B$_{2}$H$_{6}$ adsorbed on the hydroxylated bixbyite In$_{2}$O$_{3}$ (111) surface (3.4 bridging OH nm⁻²), molecularly adsorbed at 0.56 per nm² by r2SCAN+rVV10 (remark: at best metastable, as a reacted form is lower in r2SCAN+rVV10) => shortest nonbonded distance from adsorbate H to surface In 2.46 Å, largest change in B-H bond length on adsorption 0.014 Å